Computed values

r²SCAN+rVV10 predicts that the (10-10) surface of Ba3N in P63/mcm (ending in Ba over BaN) has an outer atoms move out from slab middle (Ba) of 0.00 Å.